Calculated properties

MgMnPt$_4$Al$_2$ (space group No. 166)
functional: DFT (r2SCAN)
abs(m$_{spin}$) on Mn (SOC): 3.96 Bohr magnetons
total spin magnetic moment with spin-orbit coupling: 4.20 μB per formula unit

henmilite (Ca$_2$Cu[B(OH)$_4$]$_2$(OH)$_4$)
functional: r2SCAN+U
energy above hull (E$_{hull}$): 7 meV atom⁻¹
volumetric mass density: 2.53 g/cm3
experiment: density = 2.52 g/cm³ (henmilite, calculated from X-ray cell)